Simulation summary

Calculations on an Au_In⁰ center in tetragonal SrAu₄ZnIn (I4̄m2, no. 119) (calculated in a cell of 28 atoms) with r2SCAN+D4 yield a density of states N(E) averaged over approximately EF ± 0.4 eV of 0.310 states/eV per atom.

With DFT (r2SCAN), we obtain for a Cd_Al center (9-fold site) in tetragonal PdAl₅ (I4/mcm, no. 140) (site fraction 1/40) a density of states N(E) averaged over approximately EF ± 0.4 eV of 0.263 states/eV per atom.